Computed values

* elemental silicon, Bi_Si–Te_Si complex, charge 0, spin 1/2, about C3v symmetry, nucleus: Te with 3 Si at 2.57 to 2.58 Å and 1 Bi at 3.21 Å, part of the defect, 2.57 Å from the atom with the most spin: PBEsol on HSE06 geometries (remark: probably depends on the cell's size; the isotropic part lacks core polarization; in a test radical the isotropic part was over 25% off the all-electron value) A_iso(¹²⁵Te) -1426 MHz, anisotropic ¹²⁵Te hyperfine constant b (A∥ = a + 2b) -35.7 MHz
* baddeleyite-type hafnium dioxide, point defect Te_O, charge +1, spin 1/2, on the O site with 3 Hf at a mean 2.08 Å, about C1 symmetry, nucleus: Te with 2 O at 2.43 to 2.63 Å and 4 Hf at 2.58 to 2.93 Å, part of the defect and with the most spin: DFT-HSE06 (remark: this charge is never the stable one; the isotropic part lacks core polarization; in a test radical the isotropic part was over 25% off the all-electron value) A_iso(¹²⁵Te) -80.5 MHz, anisotropic ¹²⁵Te hyperfine constant b (A∥ = a + 2b) -743 MHz